First-principles data

At the RPBE + transition-state theory with a kT/h prefactor level, a near-interface dangling-bond defect on a C atom bonded to three Si atoms, in SiO2 on the polar (0001)/(000-1) surfaces of 4H-SiC (0.8 Å into the 4H-SiC from interface 2, the C face, (000-1), of 4H-SiC against SiO2, total charge 0, reaction: C-H → bare C + H in a nearby bond) (remark: one path at one site in one model; the same calculation in HSE06 missed its lab check) shows a log₁₀ of the forward reaction rate (s⁻¹) including zero-point energy at 125 °C of -30.1 and a log₁₀ of the forward reaction rate (s⁻¹) including zero-point energy at 400 °C of -12.3.